wurtzite GaN with 16.7% Gd on the cation sublattice, (0001) layer biaxially strained by +2%, one quasi-random Ga40Gd8N48 structure, one polar domain by r2SCAN (remark: not checked against measurements) -> piezoelectric constant e33 1.51 C/m², piezoelectric constant e31 -0.38 C/m², piezoelectric constant e15 -0.20 C/m², piezoelectric constant e31,f of a clamped film -0.95 C/m²
polar orthorhombic (Pca21) Hf0.5Zr0.5O2 with Ti on 6.25% of the cation sites, (001) film at 0% biaxial strain, one quasi-random Hf15Zr15Ti2O64 cell, single domain, axis 1 the long one and 3 along the polarization as counted from fluorite by r2SCAN+rVV10 (remark: not checked against measurements) -> piezoelectric constant e33 -1.81 C/m², piezoelectric constant e31 -2.47 C/m², piezoelectric constant e32 -2.08 C/m², piezoelectric constant e15 -0.44 C/m², piezoelectric constant e24 0.67 C/m²